First-principles data

## Y/W co-substituted Pca2₁ ZrO2 (Y on 6.25% of cation sites, W on 3.12% of cation sites), fully relaxed Zr29Y2WO64 supercell, one special quasi-random structure
hybrid DFT (HSE06) results
remark: not checked against measurements
calculated electronic band gap (counting any defect levels): 4.17 eV

## NaCl-type AlN with 16.7% Ga and 16.7% Lu substitution on the cation sublattice, fully relaxed Al32Ga8Lu8N48 supercell, one special quasi-random structure
HSE06 on r²SCAN+rVV10 geometries results
remark: this method missed its lab check
calculated electronic band gap (counting any defect levels): 3.94 eV

## polar Pca2₁ phase of HfO2 with 6.25 cat.% La and compensating vacancies on 1.56% of O sites, (001) film, +2% biaxial strain, Hf30La2O63 SQS cell, homogeneous polarization switching via the tetragonal phase
HSE06 on r²SCAN+rVV10 geometries results
remark: the tetragonal structure is no minimum here, so the path may pass by others
calculated electronic band gap (at the transition state): 5.33 eV

## wurtzite-type GaN with calcium substituted on 8.33% and titanium on 8.33% of the cation sites, (0001) film with εxx = εyy = -2% in the film plane, one Ga40Ca4Ti4N48 SQS supercell, all dipoles reversed together via the layered hexagonal structure
HSE06 on r²SCAN+rVV10 geometries results
calculated electronic band gap (at the transition state): 2.90 eV

## O-deficient, Sc-doped monoclinic Hf0.5Zr0.5O2 (P21/c), 12.5% of cation sites holding Sc and 3.12% of O sites empty for charge neutrality, Hf14Zr14Sc4O62 SQS supercell, one configuration, matched to the polar phase's (111) plane at +2% biaxial strain, own lowest-energy orientation
HSE06 on r²SCAN+rVV10 geometries results
remark: not checked against measurements
calculated electronic band gap (counting any defect levels): 5.13 eV

## bilayer of ZrSSe (S-Zr-Se from the bottom) on ZrSSe (Se-Zr-S from the bottom) in AcB AcB stacking, stacking listed bottom to top, anions in uppercase
optB86b-vdW results
remark: not checked against measurements
calculated electronic band gap: 0.55 eV

## zincblende ZnS with 25% Cd cation substitution, fully relaxed Zn36Cd12S48 supercell, one special quasi-random structure
HSE06 on r²SCAN+rVV10 geometries results
remark: this method missed its lab check
calculated electronic band gap (counting any defect levels): 2.98 eV

## wurtzite-type AlN with strontium substituted on 8.33% and tin on 8.33% of the cation sites, fully relaxed Al40Sr4Sn4N48 supercell, one special quasi-random structure
HSE06 on r²SCAN+rVV10 geometries results
remark: this method missed its lab check
calculated electronic band gap (counting any defect levels): 3.07 eV

## O-deficient, Mg-doped monoclinic Hf0.75Zr0.25O2 (P21/c), 3.12% of cation sites holding Mg and 1.56% of O sites empty for charge neutrality, fully relaxed Hf23Zr8MgO63 supercell, one special quasi-random structure
HSE06 on r²SCAN+rVV10 geometries results
remark: not checked against measurements
calculated electronic band gap (counting any defect levels): 5.21 eV

## HfO2 + 12.5 at.% Eu (cation basis), orthorhombic Pbca, antipolar, with 3.12% of O sites empty to balance the dopant charge, fully relaxed Hf28Eu4O62 supercell, one special quasi-random structure
HSE06 on r²SCAN+rVV10 geometries results
remark: not checked against measurements; 4f levels left out
calculated electronic band gap (counting any defect levels): 5.39 eV

## La/W co-substituted Pca2₁ ZrO2 (La on 6.25% of cation sites, W on 3.12% of cation sites), zero pressure, single Zr29La2WO64 SQS realization, uniform (no nucleation or domain walls) switching via Pbcm with through-plane O displacement past the cations
HSE06 on r²SCAN+rVV10 geometries results
calculated electronic band gap (at the transition state): 3.93 eV

## polar orthorhombic (Pca21) HfO2 with Ti on 6.25% of the cation sites, (001) film at 0% biaxial strain, one quasi-random Hf30Ti2O64 cell
HSE06 on r²SCAN+rVV10 geometries results
remark: not checked against measurements
calculated electronic band gap (counting any defect levels): 4.67 eV